Calculated properties

compound & space group & functional & remark & result \\
\hline
S4Se2Sn2Ta & P-3m1, no. 164 & HSE12s & - & mean density of states in a window of roughly ±0.4 eV centred on EF 0.194 states/eV per atom \\
SrPb2Te2Se & Immm & HSE06 & doubtful: it includes the strain energy of another functional's geometry & ΔH_mix relative to SrPb2Te3 (Immm) and SrPb2Se3 (Immm) 16.03 meV atom⁻¹ \\